Simulation summary

trigonal Pd2ScMg2 (10-10) (P-3m1, No. 164), 11.7 Å film; HSE06; N(E) within ~0.2 eV of E_F 0.366 states/eV per atom
cubic MoW2Ta (110) (F-43m, No. 216), 4.5 Å film; HSE06 (remark: doubtful); N(E) within ~0.2 eV of E_F 0.580 states/eV per atom
HfZr2MoC4 (C2/m), (010) surface, 4.8 Å film; v2-sregTM; N(E) within ~0.2 eV of E_F 0.404 states/eV per atom
trigonal AlGa2Pd2 (0001) (P-3m1, No. 164), 10.3 Å film; r2SCAN; N(E) within ~0.2 eV of E_F 0.259 states/eV per atom
triclinic SnNi8As2 (100) (P-1, No. 2), 8.2 Å film; LDA; N(E) within ~0.2 eV of E_F 0.830 states/eV per atom
orthorhombic Ni3CoFe2 (Cmmm, No. 65); LDA; N(E) within ~0.2 eV of E_F 0.835 states/eV per atom; degree of spin polarisation around E_F -57.90 %; largest local spin magnetic moment μ_spin 2.627 Bohr magnetons
trigonal NbZrCAs (11-20) (P-3m1, No. 164), 5.0 Å film; BEEF-vdW; N(E) within ~0.2 eV of E_F 0.577 states/eV per atom
orthorhombic nickel germanide; optB86b-vdW; N(E) within ~0.2 eV of E_F 0.296 states/eV per atom
tetragonal SnCoRh2 (I4/mmm, No. 139); N12; N(E) within ~0.2 eV of E_F 1.019 states/eV per atom; Fermi-surface average of v_F 2.650 10⁵ m/s; degree of spin polarisation around E_F -36.55 %; largest local spin magnetic moment μ_spin 1.530 Bohr magnetons
tetragonal SnAg (101) (I4/m, No. 87), 8.9 Å film; r2SCAN; N(E) within ~0.2 eV of E_F 0.365 states/eV per atom
hexagonal GaInHf4N2 (11-20) (P-6m2, No. 187), 8.0 Å film; HISS (remark: doubtful); N(E) within ~0.2 eV of E_F 0.345 states/eV per atom
monoclinic In2Pt2Sr (C2/m, No. 12); r2SCAN+SOC; N(E) within ~0.2 eV of E_F 0.413 states/eV per atom
vanadium tetraphosphide (VP4), (001) surface slab, about 8 Å thick, with Sb for the outermost P; PBEsol; N(E) within ~0.2 eV of E_F 0.431 states/eV per atom
Au3Ba4, (10-11) surface slab, about 9 Å thick; TM; N(E) within ~0.2 eV of E_F 0.997 states/eV per atom
orthorhombic NiVGe (010) (Pnma, No. 62), 7.2 Å film; r2SCAN (remark: doubtful); N(E) within ~0.2 eV of E_F 0.610 states/eV per atom; degree of spin polarisation around E_F 23.19 %; largest local spin magnetic moment μ_spin 2.347 Bohr magnetons
Al3ZnTi2, (100) surface slab, about 8 Å thick (on the ordered crystal's own axes), with Sn for the outermost Al; TM; N(E) within ~0.2 eV of E_F 0.588 states/eV per atom
trigonal AuInSb2 (11-20) (P3m1, No. 156), 8.6 Å film; PBEsol; N(E) within ~0.2 eV of E_F 0.125 states/eV per atom
rhombohedral Al2GaNi4Y (11-20) (R-3m, No. 166), 10.0 Å film; PBEsol; N(E) within ~0.2 eV of E_F 0.585 states/eV per atom
rhombohedral Mg3Ca4 (11-20) (R-3, No. 148), 14.9 Å film; r2SCAN; N(E) within ~0.2 eV of E_F 0.924 states/eV per atom
Ta5W4Zn, (101) film, about 13 Å thick ({510} on the underlying cubic axes); r2SCAN; N(E) within ~0.2 eV of E_F 0.620 states/eV per atom
cubic InZnPt (110) (F-43m, No. 216), 10.9 Å film; HSE06 (remark: doubtful: the k-mesh, or the interpolation on it, may be too coarse); N(E) within ~0.2 eV of E_F 0.373 states/eV per atom
Hf3Si, (111) surface slab, about 7 Å thick; PBEsol; N(E) within ~0.2 eV of E_F 1.212 states/eV per atom
WIr2Al (P4/mmm), (110) surface, 6.0 Å film; PBEsol; N(E) within ~0.2 eV of E_F 0.764 states/eV per atom
hexagonal Zn3CuSc3Si2 (10-10) (P-62m, No. 189), 22.1 Å film; r2SCAN; N(E) within ~0.2 eV of E_F 0.351 states/eV per atom
YbNiGa (Pnma), (001) surface, 7.3 Å film; PBEsol (remark: doubtful); N(E) within ~0.2 eV of E_F 1.770 states/eV per atom
tetragonal AgAuHf (100) (P4/nmm, No. 129), 6.9 Å film; r2SCAN; N(E) within ~0.2 eV of E_F 0.622 states/eV per atom
ZrSnSSe3 (Pmn21), sheet, 2 layers; LDA; N(E) within ~0.2 eV of E_F 0.208 states/eV per atom
trigonal Al3CoRhRu (11-20) (P3m1, No. 156), 4.1 Å film; r2SCAN+rVV10; N(E) within ~0.2 eV of E_F 0.601 states/eV per atom; degree of spin polarisation around E_F -15.66 %; largest local spin magnetic moment μ_spin 1.877 Bohr magnetons
orthorhombic Co2RhHf3 (100) (Cmmm, No. 65), 4.5 Å film; PBEsol; N(E) within ~0.2 eV of E_F 0.833 states/eV per atom
hexagonal GaPdLa (10-10) (P-62m, No. 189), 18.6 Å film; r2SCAN+rVV10+SOC; N(E) within ~0.2 eV of E_F 0.658 states/eV per atom
tetragonal Ru5V4Zr (110) (P4/mmm, No. 123), 6.3 Å film; GAM; N(E) within ~0.2 eV of E_F 1.122 states/eV per atom
MoV2Ti, (110) surface slab, about 9 Å thick; HISS; N(E) within ~0.2 eV of E_F 0.930 states/eV per atom